With optB88-vdW//rev-vdW-DF2, we obtain for the elementary step H2* → 2H* on Mo(321) with a H precoverage of 13.5 × 10¹⁴ atoms/cm² (1.11 nm² cell) (remark: the same calculation in rev-vdW-DF2 missed its lab check on clean surfaces' barriers) an activation barrier from the adsorbed reactant of 0.11 eV, a reverse activation barrier from the separately adsorbed products of 0.72 eV, an energy of the transition state relative to the gas-phase reactant of -0.01 eV and an energy of the transition state less that on the clean surface, both relative to the gas of 0.34 eV.

Calculations on the elementary step CCCC* → 2C2* on the Rh(111) surface with rev-vdW-DF2 (remark: this method missed its lab check) yield an activation barrier from the adsorbed reactant of 1.56 eV.

Calculations on the elementary step CCHCH(O)CHCHC* + * → CCHCHC(O)CHC* + H* on Ru(10-15) with RPBE//rev-vdW-DF2 yield an activation barrier from the adsorbed reactant of 0.77 eV.

Calculations on scission of AlH2I* into AlHI* and H* on γ-TiAl(110) terminated by Al with RPBE//rev-vdW-DF2 (remark: a bond is so stretched that an adsorbate may be little more than its pieces) yield an activation barrier from the adsorbed reactant of 0.13 eV.

Calculations on C-Si bond scission in adsorbed SiC to give C* + Si* on Al/Ni-terminated NiAl(110) with RPBE//rev-vdW-DF2 yield an activation barrier from the adsorbed reactant of 0.78 eV.

With rev-vdW-DF2, we obtain for the elementary step CH2CHCHCH2* + * → CH2CHCCH2* + H* on Ir(111) (remark: this method missed its lab check) an activation barrier from the adsorbed reactant of 0.27 eV and an energy of the transition state relative to the gas-phase reactant of -2.16 eV.

With optB88-vdW//rev-vdW-DF2, we obtain for the RuAl(100) surface reaction AlH(N(CH3)2) → AlH + N(CH3)2 (Al termination, all species adsorbed) (remark: the same calculation in rev-vdW-DF2 missed its lab check) an activation barrier from the adsorbed reactant of 1.05 eV.

With RPBE//rev-vdW-DF2, we obtain for the reaction CH3C(CH3)O* → CH3CCH3* + O* on Al-terminated Al3Ti(110) an activation barrier from the adsorbed reactant of 0.19 eV and an energy of the transition state relative to the gas-phase reactant of 0.10 eV.